Task: estimate the GFN1-xTB (tight binding) result for ZrSi3C4 in P-4m2.
Answer: conduction-band effective mass 0.83 m₀

Q: What does DFT-PBEsol give for Zn3S2Te in P6_3mc (remark: doubtful: the gap is so narrow that the bands may be inverted)?
A: The conduction-band effective mass is 0.11 m₀.

Task: estimate the LDA+U result for CoIr3Sb4Te4 in R3.
Answer: conduction-band effective mass 1.54 m₀

Task: estimate the DFT (r2SCAN) result for HgPbSe2 in Pmc2_1.
Answer: conduction-band effective mass 0.47 m₀

Q: What does TPSS give for ordered Ga0.2Al0.8As in I-4m2 (remark: doubtful)?
A: The conduction-band effective mass is 0.32 m₀.

Q: What does vdW-DF-C09 give for MoWOF8 in Cm (remark: doubtful: the gap is so narrow that the bands may be inverted)?
A: The conduction-band effective mass is 3.25 m₀.

Q: What does mBEEF give for CsRbThSrS4 in P2/m?
A: The conduction-band effective mass is 0.81 m₀.

Task: estimate the rVV10 result for In2Ga2TeSe5 in Cm (remark: doubtful: the gap is so narrow that the bands may be inverted).
Answer: conduction-band effective mass 0.06 m₀